Calculated properties

2H-MoS2 (P63/mmc) with Sn on 4.17% of the Mo sites (7.7×10²⁰ cm⁻³) (bulk layered crystal, periodic array of neutral dopants, at the undoped r2SCAN+rVV10 lattice, site symmetry mm2, no spin-orbit coupling) was studied in HSE06 on r2SCAN+rVV10 geometries (remark: not checked against measurements; another form is close in energy, and other methods may prefer it), where its energy of the K conduction valley above the CBM, undoped host equals 0.001 eV.
2H-MoS2 (P63/mmc) with Ti on 2% of the Mo sites (3.7×10²⁰ cm⁻³) (bulk layered crystal, periodic array of neutral dopants, at the undoped r2SCAN+rVV10 lattice, no spin-orbit coupling) was studied in r2SCAN on r2SCAN+rVV10 geometries (remark: not checked against measurements; its carriers just fill a band of the ordered array, and might be free in a random alloy), where its energy of the K conduction valley above the CBM, undoped host equals 0.064 eV and its Δ(E_K − E_CBM) of the conduction valley at K on doping equals -0.003 eV.